Calculated properties

indium gallium zinc oxide (R3m), Si incorporated on the Zn sublattice, chemical potentials referenced to the elemental phases | rev-vdW-DF2 with HSE06 band edges (remark: not checked against measurements) | formation energy with the Fermi level at midgap -5.06 eV | lowest-formation-energy charge state at midgap 2 e